DFT results

| Compound | Symmetry | System | Method | Result |
|---|---|---|---|---|
| CaCuAl | P-6m2 | - | DFT-r2SCAN | volume 21.4 Å³/atom |
| Ba2Lu2O5 | P4/mmm | +1.5% biaxial strain in the (001) plane | DFT-r2SCAN | lattice constant a 4.372 Å; lattice parameter c 8.224 Å; ρ_calc 7.444 g/cm³; mean nearest-neighbour distance 2.317 Å; shortest Ba nearest-neighbour distance 2.809 Å; distance from barium to the furthest atom in its first coordination sphere 3.208 Å |
| monoclinic YFCl2 | C2/c | - | DFT-PBEsol | theoretical band gap 4.65 eV |
| In2GaPAs2 | P3m1 | - | PET-OMat-S (machine-learned potential) | bulk elastic modulus 53 GPa |